compound, symmetry, system, functional, computed energy separation between the highest filled and lowest empty states [eV]
B2 TiZn, "Pm-3m, cubic", "neutral titanium monovacancy, 32-atom host supercell", WC, 0.000
monoclinic GaAl3N2P2, "Pm, monoclinic", "antimony substitutional on phosphorus (next to 2 Al and 2 Ga), 1 in every 8 substituted", DFT-LDA, 0.161
rhombohedral Ga5AlP2As4, "R3, rhombohedral", "neutral phosphorus monovacancy (next to 4 Ga), 24-atom host supercell", PBE+D3, 0.000
trigonal Sn2Ge3Si3, "P3m1, trigonal", -, DFT-LDA, 0.000